Computed values

With DFT-r2SCAN, we obtain for Ba2Y2Zn8O13 (space group Cm) a volume of 14.2 Å³/atom.
Calculations on YCuSe2 (space group P2_1/c) with DFT-r2SCAN yield a theoretical band gap of 1.21 eV.